Simulation summary

Task: estimate the r2SCAN+D3(BJ) result for monoclinic silicon(IV) chloride (C2/c).
Answer: electron band mass 0.71 m_0

Q: What does HSE06+D3(BJ) give for tetragonal CBrN (I4mm)?
A: The electron band mass is 0.70 m_0.

Q: What does r²SCAN give for trigonal KAg3ZnC6N6 (P312) (remark: doubtful: it relaxed to a cell whose proportions differ from the given one's by over 8%)?
A: The electron band mass is 0.55 m_0.

Q: What does vdW-DF-cx give for 3R-copper indium oxide?
A: The electron band mass is 0.49 m_0.

Q: What does GGA-PBEsol give for tetragonal K2SrCdSb2 (P-4m2)?
A: The electron band mass is 0.10 m_0.

Q: What does GLLB-SC give for rhombohedral calcium metastannate (R-3) (shear strain of +2.25% between the [0001] and [1-100] directions)?
A: The electron band mass is 0.45 m_0.

Q: What does HSE give for rhombohedral MgCdSn2O6 (R3)?
A: The electron band mass is 0.27 m_0.

Q: What does GGA-PBEsol give for monoclinic K2PbBr4 (C2/m)?
A: The electron band mass is 0.58 m_0.

Task: estimate the HSE result for Pb2ScBiO6 (Fm-3m) (on the lattice of Pb2ScNbO6).
Answer: electron band mass 0.33 m_0

Q: What does r²SCAN give for Li4LuSc3Te8 (C2/m)?
A: The electron band mass is 0.42 m_0.

Q: What does SCAN+rVV10 give for tetragonal Zr2SiGeO8 (I-4m2) (remark: doubtful)?
A: The electron band mass is 1.64 m_0.

Q: What does r²SCAN give for rhombohedral SrLa2SnO6 (R3) ((0001) biaxial strain, ε = -1%)?
A: The electron band mass is 0.56 m_0.

Q: What does DFT-LDA give for orthorhombic Cd3MgS3Se (Amm2)?
A: The electron band mass is 0.13 m_0.

Q: What does WC give for orthorhombic Mg4SeSTe2 (Aem2)?
A: The electron band mass is 0.18 m_0.

Q: What does GGA-PBEsol give for orthorhombic scandium sesquioxide (Pbca) (ε_biax = +3.6% in the (100) plane, all other strains zero)?
A: The electron band mass is 2.69 m_0.

Q: What does rVV10 give for triclinic C4H5NO4Te (P-1) (remark: doubtful)?
A: The electron band mass is 1.94 m_0.

Task: estimate the LMBJ result for orthorhombic sulfur(VI) oxide (Ama2) (remark: doubtful).
Answer: electron band mass 0.95 m_0

Q: What does r2SCAN+D3(BJ) give for γ-glycine (C2H5NO2) (P31) (at 4 GPa)?
A: The electron band mass is 2.00 m_0.

Q: What does HSE give for rhombohedral Ba3As2O8 (R-3m)?
A: The electron band mass is 0.40 m_0.

Q: What does r²SCAN give for trigonal Ba2H3Br (P-3m1)?
A: The electron band mass is 0.53 m_0.

Task: estimate the AK13 result for r-boron nitride.
Answer: electron band mass 0.65 m_0

Q: What does GLLB-SC give for rhombohedral YGaCl6 (R-3) (using the BiGaCl6 cell parameters)?
A: The electron band mass is 0.99 m_0.

Q: What does MGGAC give for cubic CoPO (P2_13)?
A: The electron band mass is 1.99 m_0.

Q: What does GGA-PBEsol give for Ba3ZrTi2O9 (Amm2)?
A: The electron band mass is 0.62 m_0.